Simulation summary

[HSE06] zinc-blende gallium arsenide, W_Ga defect, global-minimum configuration found for each charge state: triply degenerate eigenvalue of the elastic dipole tensor (q = +1, E_F = E_v, > 0 for dilatation of the crystal) = 2.3 eV